r2SCAN predicts that a neutral Hf-site vacancy (VHf) in AlAuHfNi (P-3m1) (32-atom supercell) has a density of electronic states g(E) within roughly 0.4 eV on either side of the Fermi level of 0.406 states/eV per atom. PBEsol predicts that the (010) surface of MgNi2As (Cmcm) (9.6 Å film) has a surface energy per unit area of 1.2 J/m². MACE-MPA-0 (machine-learned potential) predicts that C4HfW3(010) surface (C2/m) (6.2-Å-thick slab) has a surface energy per unit area of 2.3 J/m². PBEsol predicts that Pd4RhZn5 (P4/mmm) has an E_form of -0.5 eV/atom. r²SCAN+SOC gives a Zr substitutional on Ta (ZrTa) (site 2 of 4) in C6Ta4TiW (P3m1) (1 out of 16) (remark: doubtful: it includes the strain energy of another functional's geometry) a substitution energy E_sub of -0.5 eV. r2SCAN gives Al3NbRh2 (P4/mmm) a length of lattice vector a of 2.949 Å, a c-axis length of 9.905 Å, a calculated density of 7.320 g cm⁻³, an average nearest-neighbor distance of 2.612 Å and a shortest interatomic distance of 2.560 Å. PBEsol predicts that a Be substitutional on Zn (BeZn) in wurtzite SeZn (1 out of 24) has a substitution energy E_sub of -0.1 eV. r2SCAN gives a Re substitutional on Ti (ReTi) in rutile O2Ti (P42/mnm) (1 out of 16) a length of lattice vector a of 4.604 Å, a c-axis length of 2.961 Å, an average bond length at the dopant site (6 nearest neighbors) of 1.989 Å and a relative change in volume per atom of 0.540 %. rVV10 gives an atomically thin sheet of BrH4P (P4/nmm) (2 ML) a theoretical minimum vertical band gap of 3.434 eV. HSE06 gives the (100) surface of PbClI (P4/nmm) (11.8 Å film) a theoretical minimum vertical band gap of 3.333 eV. PBEsol gives O3-NaS2Ti(11-20) surface (R-3m) (6.9-Å-thick slab) a work function of 3.8 eV. BEEF-vdW gives a (100) film of LaPdGaAl2 (about 9 Å thick ({100} on the underlying tetragonal axes)) a work function of 4.0 eV. PBEsol gives Co substituting for Fe in Fe2AlSi (P4/mmm) (1 in 16) a substitution energy E_sub of -0.4 eV. PBEsol gives AlGa3N6Sc2(100) surface (C2/m) (9.1-Å-thick slab) a surface energy per unit area of 2.1 J/m². MS-B86bl predicts that a neutral O-site vacancy (VO) (next to 3 Cr and 2 Mg) in CaTi2O4-type Cr2MgO4 (42-atom supercell, elemental reference states) (remark: not the ground state; doubtful: it includes the strain energy of another functional's geometry) has an E_f of 4.9 eV. r2SCAN predicts that an Os substitutional on Fe (OsFe) in FeO6RuSr (P312) (1 out of 6) has a substitution energy E_sub of 0.1 eV.